Simulation summary

Crystal & Symmetry & Case & Functional & Remark & Result & lab value \\
\hline
3R-molybdenum(IV) sulfide & - & two-dimensional crystal, 3 layers & rev-vdW-DF2 & doubtful & mean electron mass 0.76 electron masses & - \\
PdNiGe₂ (palladium nickel germanide) & P2₁/m & - & MACE-MPA-0 (machine-learned potential) & - & volume 15 Å³ per atom & - \\
B2 CoFe(110) slab & Pm3̄m & 6.0 Å film & DFT (PBE) & - & net moment 2.3 μB per atom & - \\
Ba₂OS(112̄0) slab & R3̄m & 6.2 Å film & PBE+D3(BJ) & - & calculated band gap 1.5 eV & - \\
Br₃ISr₂ & P6̄m2 & - & r2SCAN meta-GGA & - & lattice constant a 5.287 Å; lattice constant c 12.19 Å; density 3.050 g/cm³; mean distance to the nearest neighbour 3.010 Å; mean distance from Br to its 2 nearest neighbours 3.012 Å & - \\
intermetallic CoPd & R3̄m & - & DFT (PBEsol) & - & lattice constant a 2.637 Å; lattice constant c 12.68 Å; density 10.78 g/cm³; mean distance to the nearest neighbour 2.605 Å; shortest distance between two atoms 2.605 Å & - \\
YCl & R-3m & sheet, 1 layer & vdW-DF-C09 & - & density of states within about 0.2 eV of the Fermi level 1.584 states/eV per atom & - \\
MgCd2Zn3O6 & P31m & (10-10) surface, 5.1 Å film & DFT (PBE) & - & surface energy 0.8 J/m² & - \\
SSb₂Te₂ & R3m & - & DFT-LDA & - & hole mass (harmonic mean over directions) 0.249 m_e & - \\
GeO₈Si₃ & P2/m & neutral V_Si (site 2 of 2), 48-atom cell, from the pure elements & DFT (PBEsol) & - & defect formation energy 14.3 eV & - \\
γ-gallium(II) selenide & - & two-dimensional crystal, 2 layers & HSE06@PBE & - & electron affinity 3.5 eV & GaSe (phase not stated): electron affinity = 3.35 eV \\
intermetallic Mn₂GaAl(110) slab & Pmmm & 8.7 Å film & DFT (PBE) & - & mean distance to the nearest neighbour 2.615 Å; distance between the film's outermost nuclei 6.942 Å; shortest distance between two atoms 2.605 Å & - \\